KAgSbCl6 (space group C2, No. 5); PET-MAD-S 1.6 (machine-learned potential); polycrystalline shear modulus in the Voigt-Reuss-Hill approximation: 4.45 GPa; E_VRH: 12.18 GPa; ν_VRH: 0.369; polycrystalline longitudinal sound velocity: 2.711 km s⁻¹; transverse sound velocity v_t of the polycrystalline aggregate: 1.234 km s⁻¹; elastic Debye temperature θ_D: 132.7 K
Y7InO12 (space group Pm, No. 6); r2SCAN; formation enthalpy: -3.50 eV per atom
RbScTeSe (space group P1, No. 1); r2SCAN+D3(BJ)-ATM; formation enthalpy: -1.67 eV per atom
Be2Zn3S3Se2 (space group R3m, No. 160); r2SCAN; average volume per atom: 18.7 Å3/atom
SrMgAl4 (space group P6/mmm, No. 191); PET-MAD-S 1.6 (machine-learned potential); average volume per atom: 22.4 Å3/atom
Ga2Al2P3N (space group R3m, No. 160); PET-OMat-S (machine-learned potential); lowest optical phonon frequency at Γ (imaginary shown as negative): 65.59 1/cm
Rh4SiP (space group R-3m, No. 166); TM; electronic density of states near the Fermi level (within about 0.2 eV): 0.477 states/eV per atom
Hf2SSe2Te (space group P3m1), +1.5% uniaxial strain along [11-20], other dimensions held; r2SCAN+rVV10; electronic density of states near the Fermi level (within about 0.2 eV): 0.160 states/eV per atom
theta-MnN (space group I4/mmm), +1.6% biaxial strain in the (001) plane; PBEsol+DMFT; calculated E_gap: 0.00 eV
MoSnPt2Se8 (space group P2/m, No. 10); rVV10; electronic density of states near the Fermi level (within about 0.4 eV): 0.448 states/eV per atom; polycrystalline shear modulus in the Voigt-Reuss-Hill approximation: 23.22 GPa; E_VRH: 59.70 GPa; ν_VRH: 0.286
MgZnCd2S3Se (space group Cm); r2SCAN; density ρ: 4.239 g/cm³; mean NN distance: 2.432 Å; lattice parameter along the a axis: 13.50 Å; b: 4.077 Å; lattice parameter c: 7.069 Å; conventional unit cell angle β: 99.62 deg
LuY3Ag2 (space group P4/mmm, No. 123); SG4; calculated E_gap: 0.00 eV
Ba3Al2MoO9 (space group P-3m1, No. 164), at 4 GPa; B3LYP+SOC; calculated direct gap E_g,dir: 3.528 eV
Cs2Sn2O3 (space group R-3m, No. 166); r2SCAN+rVV10; calculated E_gap: 1.14 eV
c-zirconia; rigid-ion Morse (force field); total energy with respect to the P21/c structure: 12.64 meV/atom
GeHf3C3Sn (space group Amm2); HSE06; electronic density of states near the Fermi level (within about 0.2 eV): 0.290 states/eV per atom